Calculated properties

When the mean spectrum of 8 random O atoms in amorphous In-Ga-O with In:Ga = 1:5 (defect-free, quenched sample 1, 1 eV broadening, energy scale calibrated to ZnO's measured peak) is calculated with LAK with a full core hole on r²SCAN geometries (remark: not checked against measurements; a learned potential made the glass), the X-ray absorption cross-section σ at O K-edge peak 1 of 2 is 1.10 Mb and the O K-edge XAS intensity at the top of peak 2 of 2 (as a cross section) is 0.69 Mb.
We ran binary-encounter-Bethe (BEB) theory on Hartree-Fock orbitals with an ωB97M-V threshold on gaseous Mn(SiH3)(CO)4 (name: tetracarbonyl(silyl)manganese) (remark: not checked against measurements) and found that its electron-impact total ionization cross section (TICS) at 10 eV is 0.239 Å², its electron-impact total ionization cross section (TICS) at 12 eV is 0.780 Å², its electron-impact total ionization cross section (TICS) at 15 eV is 2.02 Å², its electron-impact total ionization cross section (TICS) at 20 eV is 4.49 Å², its electron-impact total ionization cross section (TICS) at 30 eV is 9.88 Å² and its electron-impact total ionization cross section (TICS) at 50 eV is 15.0 Å².
When an Al(Si)-Ga(Si) pair in alpha-quartz SiO2 (No. 154) (charge -1, spin 1/2, about C1 symmetry, nucleus: O with 1 Si at 1.58 Å and 1 Al at 1.70 Å, 2.71 Å from the atom with the most spin) is calculated with DFT-HSE06, the ¹⁷O HFC principal value A_ii (lowest in magnitude) is 3.09 MHz, the intermediate-magnitude principal value of the ¹⁷O hyperfine tensor is 3.33 MHz, the ¹⁷O HFC principal value A_ii (greatest in magnitude) is -10.1 MHz and the A_iso^core(¹⁷O) is 3.48 MHz.
When an O atom (bonded to 4 Zn at 1.90 to 2.07 Å) in amorphous oxide with a metal composition of In:Ga:Zn = 5:1:6 (defect-free, quenched sample 6) is calculated with LAK on r²SCAN geometries (remark: such values missed their lab check; a learned potential made the glass), the ¹⁷O quadrupole coupling C_Q (eQV_zz/h) is -2.07 MHz.
When the vapor-phase ligand metathesis of ZrH3Cl with BH3 giving ZrH4 and BH2Cl is calculated with collision-limit rate theory on PW6B95-D3(BJ)//ωB97X-D3(BJ) (remark: not checked against measurements; no saddle was found, and the real rate may be far lower; the pair may be trapped as a complex), the log10 of an upper limit on the rate constant (cm³ molecule⁻¹ s⁻¹) at 100 °C in the high-pressure limit is -26.8, the log10 of an upper limit on the rate constant (cm³ molecule⁻¹ s⁻¹) at 200 °C in the high-pressure limit is -23.1, the log10 of an upper limit on the rate constant (cm³ molecule⁻¹ s⁻¹) at 300 °C in the high-pressure limit is -20.7 and the log10 of an upper limit on the rate constant (cm³ molecule⁻¹ s⁻¹) at 400 °C in the high-pressure limit is -19.0.
When a freestanding (100) thin film (t = 0.56 nm) of orthorhombic PdSi (No. 62) (8 atomic layers, both faces Si-terminated and cut 0.97 Å above the next Pd layer) is calculated with DFT-r2SCAN (remark: not checked against measurements), the formation energy per atom relative to the parent bulk crystal at 0 K is 0.536 eV per atom and the surface excess energy based on nominal area at 0 K is 1.62 J/m².
We ran PBE0-D3(BJ)/SMD//B3LYP-D4 on the reaction of HF with Cd(OH)(H2O)2–SeH (model compound for CdSe) that cleaves the Cd–Se linkage in aqueous solution (3 further explicit waters, etchant at 1 mol/L, a path on which the metal first binds the new group) (remark: this method missed its lab check; the metal has fewer neighbors than in many solids, so may react far more easily than its film; the metal may hold too few waters; ωB97M-V's barriers on metals are below measured ones) and found that its free energy of activation ΔG_act (25 °C, max. rise from reactants or any prior minimum) is 76.3 kJ mol⁻¹ and its log10 of the Eyring rate constant per bond (s⁻¹) at 25 °C and 1 M etchant is -0.6.
When Mn(Al) in wurtzite AlN (charge 0, spin 2, about C3v symmetry, nucleus: Al with 4 N at 1.89 to 1.90 Å, 4.35 Å from the atom with the most spin, mean of 3 alike) is calculated with DFT-HSE06 (remark: the isotropic part lacks core polarization), the ²⁷Al isotropic hyperfine coupling constant is 0.04 MHz and the axial part b of the aluminum-27 hyperfine interaction (A∥ = A_iso + 2b) is 0.25 MHz.
We ran DD-r²SCAN on a C(Ge)-V(Ge) pair in diamond-cubic Ge (in its lowest form at each charge) and found that its relaxation volume for q = -2, E_F at the VBM is -31.3 Å^3, its V_rel (q = -2, E_F = CBM) is -46.8 Å^3, its lower bound over defect orientations of the formation energy change per unit tensile biaxial strain in the (001) plane, charge -2, Fermi level at VBM is 165 meV/%, its (dE_f/dε_∥)_max over orientations, (001) biaxial strain, tension positive, q = -2, E_F = E_VBM is 233 meV/%, its lowest slope of formation energy vs. tensile strain among defect orientations, uniaxial stress along [110], charge -2, Fermi level at the valence band maximum is 49 meV/% and its max. dE_f/dε over orientations (uniaxial stress ∥ [110], tensile ε > 0, q = -2, E_F = E_VBM) is 180 meV/%.
We ran rev-vdW-DF2 on the reaction [CH3][N]1[SiH]2[N]([CH3])[C]12[CH3]* → cyclo[C(CH3)(NCH3)N(CH3)SiH]* on Ni/Si-terminated NiSi(010) (axes b < a < c) (remark: it probably has a faster way to split; further bonds break past the saddle) and found that its transition-state Si–N bond length for the bond being broken is 2.37 Å, its abs(ν_imag) at the TS, rigid slab is 155 cm⁻¹, its net adsorbate charge at the transition state from Bader analysis is -0.76 e and its zero-point energy contribution to the forward activation barrier is -0.02 eV.
We ran ωB97X-D3(BJ) on the precursor complex in the gas-phase ligand metathesis of ReF6 with Zn(C2H5)2 giving Re(C2H5)F5 and Zn(C2H5)F (doublet) and found that its r(Re–F) of the scissile bond is 1.85 Å, its Mayer bond order for the rhenium–fluorine bond that undergoes cleavage in the reaction is 1.00, its r(Zn–C) of the scissile bond is 1.96 Å, its Mayer bond order for the zinc–carbon bond that undergoes cleavage in the reaction is 0.97, its Re–C distance (bond formed in the reaction) is 4.27 Å and its Mayer bond order of the Re–C bond formed in the reaction is 0.00.
We ran LAK on r²SCAN geometries on an O atom (bonded to 1 Ga and 2 Zn at 1.80 to 1.91 Å) in amorphous oxide with a metal composition of In:Ga:Zn = 2:3:1 (defect-free, quenched sample 4) (remark: such values missed their lab check; a learned potential made the glass) and found that its ¹⁷O quadrupole coupling C_Q (eQV_zz/h) is 4.25 MHz.